Computed values

According to r2SCAN, Pd<sub>5</sub>O<sub>2</sub>F<sub>6</sub> (P-42m) has an enthalpy of formation of -1.05 eV/atom.
At the r2SCAN level, MnFeO<sub>3</sub> (Cm) shows a largest atom-resolved magnetic moment of 3.58 Bohr magnetons, a μ_0M_s of 0.06 T and an energy advantage of parallel spin alignment over the best alternative arrangement of -203 meV per magnetic atom.
According to r2SCAN, EuPdPt<sub>2</sub> (R-3m) has a theoretical band-gap energy of 0.00 eV.
At the r2SCAN level, Cu<sub>2</sub>TcO<sub>4</sub>Cl<sub>3</sub> (C2) shows a volume per atom of 21.6 A^3/atom.
According to PBE, Ca<sub>3</sub>GdMg<sub>4</sub> (Im-3m) has an enthalpy of formation of -0.09 eV/atom.
At the r²SCAN+rVV10 level, Zr<sub>5</sub>S<sub>9</sub>F<sub>2</sub> (C2/m) shows a magnetic moment per atom of 0.00 μB/atom.
According to PBE, Ag<sub>2</sub>Sr<sub>9</sub>As<sub>2</sub>S<sub>7</sub> (R-3m) has a magnetic moment per atom of 0.00 μB/atom.
According to r2SCAN, SrEuFe<sub>4</sub>P<sub>4</sub> (P4/mmm) has a largest atom-resolved magnetic moment of 6.75 Bohr magnetons, a μ_0M_s of 0.00 T, an abs(P(E<sub>F</sub>)) of 0.0 % and an energy advantage of parallel spin alignment over the best alternative arrangement of -103.9 meV per magnetic atom.
At the r2SCAN level, MnRhPd (P4/nmm) shows a theoretical band-gap energy of 0.00 eV.
At the the Bethe-Salpeter equation (on r²SCAN's bands) level, MgB<sub>2</sub>O<sub>4</sub> (magnesium metaborate) (I-4) shows a Bethe-Salpeter binding energy E<sub>b</sub> of the first singlet exciton of 0.719 eV, an energy offset ΔE of the lowest optically bright exciton from the lowest singlet state of 0.000 meV, a total oscillator strength of the first bright excitonic transition of 3.03 per nm³, a first bright exciton's oscillator strength in its most strongly absorbed polarisation of 9.1 per nm³ and an exciton singlet–triplet splitting of 115.4 meV.
According to PBE, RbCuMn<sub>3</sub>S<sub>4</sub> (Ima2) has a theoretical band-gap energy of 0.99 eV.
According to PBE, CrAsS<sub>4</sub> (P2/c) has a magnetic moment per atom of 0.00 μB/atom.